First-principles data

r2SCAN+rVV10 run on Pt₄SSe₆Te [P1, no. 1], point defect N_{S}, 1 in every 4 substituted finished: density of electronic states g(E) within roughly 0.4 eV on either side of the Fermi level = 0.212 states/eV per atom
r2SCAN+rVV10 run on Co₂CrTi [P4/mmm, no. 123], neutral point defect Ti_{Co}, 32 atoms/cell (remark: doubtful) finished: density of electronic states g(E) within roughly 0.4 eV on either side of the Fermi level = 0.498 states/eV per atom, degree of spin polarisation around E_F = 40.91 %, net magnetic moment of the simulation cell (spin only) = 31.6 Bohr magnetons, maximum spin magnetic moment on a single atom = 2.479 Bohr magnetons
hybrid DFT (HSE06) run on Sc2IrAg [Fm-3m], neutral Ag vacancy, 32-atom cell finished: density of electronic states g(E) within roughly 0.4 eV on either side of the Fermi level = 0.476 states/eV per atom
hybrid DFT (HSE06) run on rock-salt indium arsenide, neutral point defect Agᵢ, 32 atoms/cell (remark: doubtful) finished: density of electronic states g(E) within roughly 0.4 eV on either side of the Fermi level = 0.410 states/eV per atom
MS0 run on CaIrO3 [P6322], Pt substituting for Ir, 1 in 6 finished: density of electronic states g(E) within roughly 0.4 eV on either side of the Fermi level = 0.317 states/eV per atom
hybrid DFT (HSE06) run on Cu₁₀SrZr [Pmmm, no. 47], neutral point defect Va_{Cu} (site 2 of 5), 24 atoms/cell finished: density of electronic states g(E) within roughly 0.4 eV on either side of the Fermi level = 0.409 states/eV per atom
DFT-PBEsol run on CoFeSi [Pnma, no. 62] finished: density of electronic states g(E) within roughly 0.4 eV on either side of the Fermi level = 1.123 states/eV per atom, degree of spin polarisation around E_F = -29.25 %, maximum spin magnetic moment on a single atom = 1.510 Bohr magnetons
HISS run on Ga₄Rh₃ [R3̄m, no. 166], point defect Au_{Rh} (14-fold site), 1 in every 12 substituted finished: density of electronic states g(E) within roughly 0.4 eV on either side of the Fermi level = 0.286 states/eV per atom